| formula | space group | system | theory | remark | result | observed |
|---|---|---|---|---|---|---|
| Si4C3Ge | P-43m | -1.5% biaxial strain in the (001) plane | DFT-LDA | - | strain energy per atom 5.630 meV/atom; half-trace of the in-plane stress tensor (compression negative) -4.993 GPa | - |
| SnB2O3H2 | P31m | - | rVV10 | - | mean atomic volume 10.1 Å3/atom | - |
| ordered Si0.5Ge0.125Sn0.375 | Cmm2 | - | DFT-LDA | - | bulk modulus 69 GPa | - |
| intermetallic HfIr | Pmma | - | r2SCAN meta-GGA | - | electronic density of states near the Fermi level (within about 0.2 eV) 0.540 states/eV per atom; ⟨v_F⟩ 5.899 10⁵ m/s | - |
| Sc4In3N7 | R3m | - | r2SCAN+SOC | - | hole effective mass m_h* harmonically averaged over directions 0.431 m_e | - |
| TiRuNiAl | P4mm | on the lattice of TiRuRhAl | DFT (PBEsol) | - | electronic density of states near the Fermi level (within about 0.2 eV) 0.567 states/eV per atom; ⟨v_F⟩ 2.966 10⁵ m/s | - |
| intermetallic Mg4RhCu | I422 | - | revTPSS | - | electronic density of states near the Fermi level (within about 0.2 eV) 0.240 states/eV per atom | - |
| Na2ZnSnS4 | I-42m | - | HSE06 hybrid DFT | - | calculated smallest direct gap 2.622 eV; hole effective mass m_h* harmonically averaged over directions 1.599 m_e | Na2ZnSnS4 (tetragonal, I-4): band gap = 3.1 eV |
| intermetallic ErNbAl4 | F-43m | - | r2SCAN meta-GGA | - | magnetic moment per atom 0.50 μ_B/atom | - |
| MgHgSe2 | C2/m | - | r2SCAN meta-GGA | - | heat of formation -0.80 eV atom⁻¹ | - |
| strontium cadmium antimonide (Sr2CdSb2) | Cmc21 | on the lattice of Sr2MgSb2 | DD-r2SCANH | - | calculated band gap E_g 1.42 eV | - |
| TiIr2In | P4/mmm | - | PET-OMat-S (machine-learned potential) | - | elastic stiffness constant C44 82.22 GPa; Poisson's ratio (Hill) 0.324; longitudinal wave velocity of the polycrystalline aggregate 4.620 km s⁻¹; aggregate shear-wave velocity V_S 2.357 km s⁻¹; elastic-constant Debye temperature T_D 311.1 K | - |
| rhodium silver antimonide (Rh3Ag2Sb) | P-3m1 | +2.4% biaxial strain in the (0001) plane | DFT (PBEsol) | without LO-TO splitting | maximum zone-center phonon frequency (no LO-TO splitting) 225 cm⁻¹ | - |
| Cu3Au-type PtCu3 | - | - | WC | - | electronic density of states near the Fermi level (within about 0.2 eV) 0.501 states/eV per atom; ⟨v_F⟩ 5.449 10⁵ m/s | - |
| TiSi4C5 | I-4 | - | r2SCAN meta-GGA | - | elastic stiffness constant C33 341.3 GPa; elastic stiffness constant C44 169.3 GPa; Poisson's ratio (Hill) 0.241; longitudinal wave velocity of the polycrystalline aggregate 10.75 km s⁻¹; aggregate shear-wave velocity V_S 6.282 km s⁻¹; elastic-constant Debye temperature T_D 936.2 K | - |
| intermetallic V2WTi2 | R-3m | - | SCAN | - | electronic density of states near the Fermi level (within about 0.2 eV) 1.377 states/eV per atom | - |